Calculated properties

a mean-field microkinetic model on rev-vdW-DF2 (worse than guessing on published processes) run on Ru thermal ALD on Ru(10-11) with Ru(chd)(CO)3 as the precursor and H2O as the co-reactant, doses: 10 Pa for 2 s then 100 Pa for 10 s, with 5 s purges, chd: 1,3-cyclohexadiene (remark: this model missed its lab check; the precursor already loosens a ligand as it lands; the model has no sink for the precursor's carbon, so any that stays limits growth; by-products leave only because the model's crowding weakens their binding; unlimited, CVD-like growth from an endless supply of gas, with solid C favoured) finished: net Ru gain per ALD cycle at a substrate temperature of 100 °C = 5.7 atoms/nm², net Ru gain per ALD cycle at a substrate temperature of 200 °C = 1700 atoms/nm², net Ru gain per ALD cycle at a substrate temperature of 300 °C = 110000 atoms/nm², net Ru gain per ALD cycle at a substrate temperature of 400 °C = 70000 atoms/nm²